According to LDA, the polar Pca2₁ phase of ZrO<sub>2</sub> with 6.25 cat.% Ti (epitaxially strained to the (111) plane of the polar phase at -3% biaxial strain, in its own lowest-energy orientation, single Zr<sub>30</sub>Ti<sub>2</sub>O<sub>64</sub> SQS) (remark: not checked against measurements) has a minimum pseudocubic lattice parameter of 4.949 angstrom, an intermediate pseudocubic lattice parameter of 4.956 angstrom and a max(a<sub>pc</sub>, b<sub>pc</sub>, c<sub>pc</sub>) of 5.133 angstrom.
At the r2SCAN level, N on O's site in monoclinic ZrO2 (P21/c) (charge -1, at a 4-fold site of O, C1 symmetry) shows an average distance between the defect N atom and 4 neighboring Zr atoms of 2.154 angstrom and a total magnetic moment (spin contribution) of 0 μ_B.
According to ωB97M-V//r2SCAN+rVV10, the etch step (*Si)SiF3 + HF(g) → *SiH + SiF4(g) (HF breaking the last Si-Si back bond; once the site has reacted with 2 F2; Ge in place of one of the site's Si neighbours) on Si(100)(2×1)-F, one F atop each dimer atom (1.18 nm² slab cell) (remark: not checked against measurements) has an energy of adsorption before the reaction step (negative if bound) of -0.32 eV, an energy of reaction between the separated reactants and the separated products of -1.29 eV, a ΔE<sub>rxn</sub> (separated reactants → adsorbed products, before desorption) of -1.71 eV and a desorption energy (E<sub>des</sub>) of the gas-phase product of 0.43 eV.
At the PBE0-D3(BJ)//ωB97X-D3(BJ) level, the gas-phase electron-impact dissociative ionization CrO<sub>2</sub>(OH)<sub>2</sub> + e⁻ → OH⁺ + CrO<sub>2</sub>(OH) + 2e⁻ (remark: not checked against measurements; the double hybrid and the other functionals disagree) shows a 0 K thermochemical limit for the reaction of 16.24 eV.
According to r2SCAN, Ti_Si at the CoSi<sub>2</sub>(111)/β-Si<sub>3</sub>N<sub>4</sub>(0001) coincidence interface (Si-terminated CoSi<sub>2</sub>) (solute replacing Si, d = 0.7 Å from the interface plane, solute density 1/0.49 nm⁻², coincidence cell 4:1, twist 0°, ε(Si<sub>3</sub>N<sub>4</sub>) = -1.2%, -1.2%) (remark: not checked against measurements; an idealized interface, with no sites tried inside the Si3N4) has a solute binding energy relative to a substitutional site in bulk CoSi<sub>2</sub>, negative if bound of -0.33 eV.
At the ωB97X-D3(BJ) level, the transition state of the gas-phase silylation MoHCp(CO)3 + SiH4 → Mo(SiH3)Cp(CO)3 + H2 (singlet PES) shows a breaking molybdenum–hydrogen bond distance of 1.73 angstrom, a MBO(Mo–H) for the breaking bond of 0.59, a breaking hydrogen–silicon bond distance of 1.93 angstrom, a MBO(H–Si) for the breaking bond of 0.24, an incipient Mo–Si bond distance of 2.56 angstrom and a Mayer bond order (MBO) of the Mo–Si bond being formed of 0.76.
At the r2SCAN+rVV10 level, the reaction Hf(MeCp)2Me(OMe) → Hf(MeCp)2(OMe)* + Me* (Hf(MeCp)2Me(OMe) = methoxo(methyl)bis(methylcyclopentadienyl)hafnium) at a full inhibitor layer of ethanol (bound by EtOH → C2H5O* + ½ H2; 6.7 per nm²) on bare W(110) (1.48 nm² cell) (remark: an unconfirmed saddle; the inhibitors move aside, over an unknown barrier) shows a reacting Hf···C separation at the transition state of 3.44 angstrom and a reacting C···W separation at the transition state of 3.56 angstrom.
According to ωB97M-V/C-PCM//B3LYP-D4, the aqueous cleavage of the Si-C bond of Si(OH)3-CH2OH (a cluster model of a low-k film, as made or after a plasma) by acid hydrolysis with H3O⁺ (extra explicit H2O: 3, etchant: 1 mol/L, mechanism: dissociative) (remark: this method missed its lab check; no saddle was found, so a constrained structure stands in for it; probably too high, as the hydronium must stay beside the bond) has a relative Gibbs energy of TS2 (Si-O formation and H transfer, 25 °C, separated reactants = 0) of 125.3 kJ mol⁻¹.
At the RPBE ΔSCF on r2SCAN+rVV10 geometries level, a surface Ru atom (bonded to 2 H, 6 Al and 4 Ru; 0.1 Å above the adsorbate-free surface's top heavy atom) beside reacted CoCp2 (split into C10H8Co (on Ru) and 2 × H (on Ru)) on pristine RuAl(110) (coverage 1.00 × 10¹⁴ cm⁻²) (remark: its lab check passed, but had no case like this; other products may be lower) shows a Ru 3d5/2 BE shift from the substrate signal of 0.17 eV.
At the r2SCAN + T-matrix and Boltzmann transport level, Cl on P's site in zinc-blende InP (F-43m) (charge +2, no free-carrier scattering, 1e20 defects/cm³) (remark: this method missed its lab check on dopants that give free carriers; the defect's scattering is probably a little low) shows a phonon thermal conductivity at room temperature with mean free paths limited to 20 nm by boundary scattering of 3.58 W/mK, a phonon thermal conductivity at room temperature with mean free paths limited to 100 nm by boundary scattering of 6.89 W/mK and a phonon thermal conductivity at room temperature with mean free paths limited to 1000 nm by boundary scattering of 11.8 W/mK.
At the rev-vdW-DF2 level, Ta in place of one Cu atom 3.5 Å below the Al-terminated θ-CuAl2(001) surface (remark: a whole plane shifted sideways, so it may depend on the slab's size) shows a Δz of Ta from the topmost clean-surface atoms (positive outward) of -3.07 angstrom, a displacement Δr of Ta from its nominal lattice site of 0.52 angstrom, a closest tantalum–aluminum contact distance of 2.62 angstrom, a closest tantalum–copper contact distance of 2.78 angstrom, a Bader charge on Ta of -0.82 e and a maximum host-atom displacement Δr<sub>max</sub> of 1.31 angstrom.
According to r2SCAN+rVV10, a shorted capacitor of wurtzite Ga0.67Sc0.33N (0001) between N-ended WN(0001) electrodes (8 cation planes thick, ordered alloy with zigzag chains of the rarer cation, NiAs-type WN strained to fit the film, abrupt single-domain model, at the interface that the polarization points toward) (remark: not checked against measurements; an electrode reconstructed) has a Ga(film)–N(electrode) contacts per unit interface area of 3.5 per nm², a smallest interatomic separation between film-side Ga and electrode-side N of 2.00 angstrom, an average Ga(film)–N(electrode) bond length of 2.00 angstrom, a Sc(film)–N(electrode) contacts per unit interface area of 10.6 per nm², a smallest interatomic separation between film-side Sc and electrode-side N of 2.35 angstrom and an average Sc(film)–N(electrode) bond length of 2.36 angstrom.
According to LDA, a bilayer of PtSSe (S-Pt-Se from the bottom) on H-MoTe2 in AbA CaB stacking (sites lettered from the bottom, anions in capitals, strained to a common lattice) (remark: not checked against measurements) has a stacking energy referenced to AbA BcA of 35.87 meV per unit cell, a van der Waals gap (distance between facing atomic planes) of 2.956 angstrom, a Δφ (electrostatic potential in vacuum, above minus below) of 337.3 mV, a wavenumber of the rigid-layer shear mode of 18.2 1/cm and a LB mode frequency (rigid-layer approximation) of 28.5 1/cm.
At the r2SCAN-D4//ωB97X-D3(BJ) level, the gas-phase dissociation BH(NH2)2 → BH(NH2) + NH2 (remark: not checked against measurements) shows a bond dissociation energy D_0 of 5.21 eV.
According to r2SCAN+rVV10, bis(cyclopentadienyl)cobalt adsorbed on bare Cu(111) (0.88 nm² cell) has a change in surface dipole moment per simulation cell upon adsorption (positive when its positive end faces outward) of 0.98 e Å, an adsorbate-induced work function shift of -2.00 eV, a ZPE correction to E<sub>ads</sub> of 0.04 eV and a molar entropy of adsorption (harmonic) at 250 °C and 1 bar of -173 J/(mol K).
At the B3LYP-D4/C-PCM with no outer waters level, [Sn(OH)<sub>3</sub>(H<sub>2</sub>O)<sub>3</sub>]+ in aqueous media (six-coordinate octahedral, total spin 0) shows a shortest tin–hydroxide bond length of 1.993 angstrom, a Sn–OH bond length (max) of 2.007 angstrom, a minimum Sn–O(H2O) bond distance of 2.226 angstrom and a longest Sn–O(H2O) bond of 2.246 angstrom.
According to r2SCAN+rVV10 on rev-vdW-DF2 geometries, an ordered monolayer of the thiol C8H18S (R-SH → RS* + ½ H2, R = octyl) on bare Ir(111) (3.93 molecules per nm², 1 per cell) (remark: not checked against measurements) has a work function of the bare surface of 5.63 eV.
At the transition-state theory on ωB97M-V//r2SCAN+rVV10 level, the reaction O-H* + Ru(tmm)(CO)3 → O-Ru(CO)3(tmm·H)* (Ru(tmm)(CO)3 = tricarbonyl(trimethylenemethane)ruthenium) at a full inhibitor layer of aniline (bound by aniline + OH* → C6H6N* + H2O; 4.5 per nm²) on a-Al<sub>2</sub>O<sub>3</sub> with a surface OH coverage of 7.2 per nm² (1.11 nm² slab cell, gas phase at 10 Pa) (remark: not checked against measurements; from a constrained structure, not a true saddle; one patch of a glass that a learned potential made; the final products' energy is unknown; the slab has a lower form; with estimated vibrations) shows a log10 of the site-normalised net rate (s⁻¹) at 150 °C, parallel reactions not considered of -98.1, a log10 of the site-normalised net rate (s⁻¹) at 250 °C, parallel reactions not considered of -79.7 and a log10 of the site-normalised net rate (s⁻¹) at 350 °C, parallel reactions not considered of -67.2.
According to transition-state theory on r2SCAN+rVV10 (no better than guessing on published processes), the initial uptake of isopropoxodimethylaluminium after the inhibitor acetylacetone (enol) (100 Pa; a layer with a one-molecule gap in each cell wherever it stays) on clean Cu(111) compared with amorphous SiO<sub>2</sub> with an OH density of 4.1 nm⁻² (precursor pressure of 10 Pa) (remark: this method missed its lab check on sticking probabilities; first steps on ideal surfaces, not a film's selectivity; one patch of a glass that a learned potential made; the reference surface relaxed to a lower form; the slab has a lower form; this approach missed its lab check on selectivity; uptake on Cu(111) is rough; uptake on SiO2 may be too high) has a log10 uptake rate on Cu(111) minus log10 uptake rate on SiO<sub>2</sub> at 150 °C of 0.0.
At the r2SCAN+rVV10 level, a free-standing (011) slab of monoclinic (P21/c) Hf<sub>0.5</sub>Zr<sub>0.5</sub>O<sub>2</sub> with 8 cation layers (Hf/Zr alternating plane by plane, after adsorption of 1 H<sub>2</sub>O per side per 38 Å² cell) (remark: not checked against measurements) shows an average bond distance in metal layer 1 counting inward from the surface (mean of top and bottom) of 2.091 angstrom, an average bond distance in metal layer 2 counting inward from the surface (mean of top and bottom) of 2.132 angstrom, an average bond distance in metal layer 3 counting inward from the surface (mean of top and bottom) of 2.131 angstrom and an average bond distance in metal layer 4 counting inward from the surface (mean of top and bottom) of 2.132 angstrom.
At the detailed balance with unit sticking on r2SCAN+rVV10//rev-vdW-DF2 level, the SiCl<sub>3</sub>CH<sub>3</sub> adsorbate on Ru(0001) (remark: the same calculation in rev-vdW-DF2 missed its lab check on binding energies) shows a log10 k<sub>des</sub> (s⁻¹) at 200 °C of 7.5, a log10 k<sub>des</sub> (s⁻¹) at 300 °C of 8.9 and a log10 k<sub>des</sub> (s⁻¹) at 400 °C of 9.9.
At the PBEsol level, Ca-doped monoclinic HfO<sub>2</sub> (P21/c) with Ca on 3.12% of cation sites and charge-compensating vacancies on 1.56% of O sites (epitaxially strained to the (001) plane of the polar phase at +1% biaxial strain, in its own lowest-energy orientation, single Hf<sub>31</sub>CaO<sub>63</sub> SQS) (remark: not checked against measurements) shows an energy above the polar Pca2_1 film of -52.2 meV per formula unit.
According to r2SCAN+rVV10, a single Ir adatom on the Ta(100) surface has an energy change for site exchange with a surface atom of 1.293 eV.
According to PW6B95-D3(BJ)//ωB97X-D3(BJ), the homogeneous gas reaction in which MoOCl<sub>4</sub> and Si<sub>2</sub>H<sub>6</sub> swap ligands to yield MoH(O)Cl<sub>3</sub> and SiH<sub>3</sub>SiH<sub>2</sub>Cl (remark: not checked against measurements) has a Δ<sub>r</sub>H(298 K) of -29.8 kJ mol⁻¹.
According to ωB97X-D3(BJ), gaseous MoCp2 (name: bis(cyclopentadienyl)molybdenum) has an E<sub>ZPE</sub> of 4.585 eV.
At the r2SCAN-D4//ωB97X-D3(BJ) level, gaseous BMe2(SiCl3) (name: dimethyl(trichlorosilyl)borane) (remark: not checked against measurements) shows a vertical ionization potential of 9.58 eV, an adiabatic ionization potential of 8.82 eV, a vertical electron affinity (VEA) of 0.54 eV, an adiabatic electron affinity of 1.19 eV and a vertical photodetachment energy of the anion of 1.70 eV.
According to LAK on r2SCAN geometries, an O atom (bonded to 2 Ga and 1 Zn; 3.74 Å from the defect) at an O vacancy holding one H (charge +1; as H on metal; the missing O was bonded to 2 Ga and 1 Zn; nearest metals Ga at 1.8 Å, Zn at 1.8 Å, Ga at 2.9 Å, Zn at 3.8 Å and Ga at 3.9 Å) in amorphous InGaZnO<sub>4</sub> (remark: such values missed their lab check; a learned potential made the glass) has an oxygen-17 quadrupolar coupling C_Q of 4.12 MHz.
At the RPBE level, ordered Cd-for-Ga substitution (1 per 8 Ga sites) in GaAs (gallium(III) arsenide) (#216) (F-43m Ga<sub>7</sub>CdAs<sub>8</sub> simulation cell, zero net charge) shows a mean lattice parameter ⟨a⟩ (host-cell basis) of 5.858 angstrom.
According to ωB97M-V//r2SCAN+rVV10 with a CCSD(T) cluster correction, the reaction iPrOH → OiPr* + H* (by O-H scission, opening one of the surface's Si-O bonds; iPrOH = isopropanol) on a-SiO<sub>2</sub> with a surface OH coverage of 4.1 per nm² (in-plane cell area 1.45 nm²) (remark: not checked against measurements; one patch of a glass that a learned potential made; the slab has a lower form) has an E(adsorbed products) − E(separated reactants) of -0.83 eV.
According to r2SCAN-D4//ωB97X-D3(BJ), the gas-phase dissociative ionization e⁻ + SiEtCl2 → SiCl2 + C2H5⁺ + 2 e⁻ (remark: not checked against measurements) has a 0 K thermochemical limit for the reaction of 10.24 eV.
According to vdW-DF2, EtSH adsorbed on bare β-Mo2N(001) (molecular adsorption, coverage 0.69 nm⁻²) (remark: the same calculation in r2SCAN+rVV10 missed its lab check; the surface is metastable, as it has a lower form; at best metastable, as a reacted form is lower in r2SCAN+rVV10) has an adsorption energy (negative if bound) of -0.89 eV.
At the HSE06 level, an O vacancy with added 2 H near the interface of amorphous Al2O3 on amorphous InGa3Zn2O8 (0.3 Å into the amorphous InGa3Zn2O8 from interface 1) (remark: one site in one model; the passivant doesn't stay bonded at the defect; its depth differs with its charge) shows a net spin magnetic moment in charge state +4 of 0.00 μ_B.